We ran PBE on 6H-ZnS (started as P63mc (form 2)) and found that its E − E(P63mc, form 1) is -0.51 meV atom⁻¹.
When 6H-SiC (P63mc, hexagonal) (started as P63mc (form 2)) is calculated with PBEsol, the E − E(P63mc, form 1) is -0.26 meV atom⁻¹.